DFT results

## N at the coincidence interface of Ru(0001) with N-terminated WC-type TaN(0001), most stable interstitial site, one solute atom per 1.01 nm², matched at 16:13 surface cells, rotated by 13.9°, TaN strained by 2.2% and 2.2%
r2SCAN results
remark: not checked against measurements; an idealized interface, with no sites tried inside the TaN
segregation energy relative to an interstitial site in bulk Ru (negative = favorable segregation): -0.41 eV

## hcp-Ru STGB (11-24)[1-100] with B solute, one solute atom per 0.65 nm²
r2SCAN results
remark: this method missed its lab check
E_seg at the most stable segregation site, relative to an interstitial site in bulk Ru (negative if bound): -2.31 eV

## O at the Ru(0001)/TiN(001) coincidence interface, one solute atom per 1.01 nm², matched at 16:11 surface cells, rotated by 4.3°, TiN strained by 3.1% and -0.2%
r2SCAN results
remark: not checked against measurements; an idealized interface, with no sites tried inside the TiN
E_seg at the most stable segregation site, relative to an interstitial site in bulk Ru (negative if bound): -2.33 eV

## B at the coincidence interface of Ru(0001) with Al-terminated α-Al2O3(0001), one solute atom per 0.76 nm², matched at 3:1 surface cells, rotated by 30°, Al2O3 strained by -1.6% and -1.6%
PBEsol results
remark: not checked against measurements; an idealized interface, with no sites tried inside the Al2O3; the cell's two interfaces act on each other across the thin layer; a lower structure may exist
E_seg at the most stable segregation site, relative to an interstitial site in bulk Ru (negative if bound): -0.52 eV

## O impurity at the Ru(0001)/Ti(0001) CSL interface, most stable interstitial site, one solute atom per 1.01 nm², matched at 16:13 surface cells, rotated by 13.9°, Ti strained by 2.2% and 2.2%
r2SCAN results
remark: not checked against measurements; an idealized interface, with no sites tried inside the Ti; a lower structure may exist
segregation energy relative to an interstitial site in bulk Ru (negative = favorable segregation): -6.03 eV

## Ru(0001)/bcc Ta(110) CSL heterointerface containing N, most stable interstitial site, one solute atom per 0.76 nm², matched at 6:5 surface cells, rotated by 19.5°, Ta strained by 0.2% and -1.8%
r2SCAN results
remark: not checked against measurements; an idealized interface, with no sites tried inside the Ta
segregation energy relative to an interstitial site in bulk Ru (negative = favorable segregation): -3.80 eV

## C segregated to the coincidence interface between Ru(0001) and Si-terminated 3C-SiC(111), one solute atom per 0.76 nm², matched at 4:3 surface cells, rotated by 30°, SiC strained by 1.4% and 1.4%
r2SCAN results
remark: not checked against measurements; an idealized interface, with no sites tried inside the SiC
E_seg at the most stable segregation site, relative to an interstitial site in bulk Ru (negative if bound): -0.64 eV

## O at the coincidence interface of Ru(0001) with two sheets of graphene, substituting on the most open Ru site, one solute atom per 0.82 nm², matched at 13:16 surface cells, rotated by 13.9°, graphene strained by -1% and -1%
r²SCAN+rVV10 results
remark: not checked against measurements; an idealized interface, with no sites tried inside the graphene; the solute relaxes over 1 Å off that site
segregation energy relative to an interstitial site in bulk Ru (negative = favorable segregation): -1.92 eV

## H at the coincidence interface of Ru(0001) with O-terminated α-quartz SiO2(0001), one solute atom per 0.82 nm², matched at 13:4 surface cells, rotated by 13.9°, SiO2 strained by -0.9% and -0.9%
r2SCAN results
remark: not checked against measurements; an idealized interface, with no sites tried inside the SiO2
E_seg at the most stable segregation site, relative to an interstitial site in bulk Ru (negative if bound): -0.67 eV

## oxygen at the coincidence interface joining Ru(0001) to β-Si3N4(0001), substituting on the most open Ru site, one solute atom per 1.58 nm², matched at 25:3 surface cells, rotated by 30°, Si3N4 strained by 2.6% and 2.6%
r2SCAN results
remark: not checked against measurements; an idealized interface, with no sites tried inside the Si3N4; the solute relaxes over 1 Å off that site
segregation energy relative to an interstitial site in bulk Ru (negative = favorable segregation): -1.53 eV